DFT results

crystal & symmetry & case & functional & E$_{vac}$ − E$_{VBM}$ [eV] \\
\hline
ordered Ga$_{0.6}$Al$_{0.4}$As(100) slab & No. 44 & 4.1 Å thick layer & SCAN & 5.64 \\
Zn$_2$MgS$_3$(010) slab & No. 9 & 5.7 Å thick layer & LDA & 6.00 \\